An O atom (bonded to 2 In, 1 Ga and 1 Zn; 2.60 Å from the defect) at an O vacancy holding two H (charge 0; as two H on metals; the missing O was bonded to 3 In and 1 Zn; nearest metals Zn at 1.9 Å, In at 2.2 Å, In at 2.2 Å, In at 2.3 Å and Zn at 3.0 Å) in amorphous form of InGaZnO<sub>4</sub> was studied in HSE06 on r2SCAN geometries (remark: such values missed their lab check; a learned potential made the glass; the sign means little, as η is near 1), where its ¹⁷O NMR quadrupolar coupling parameter C_Q equals -3.13 MHz.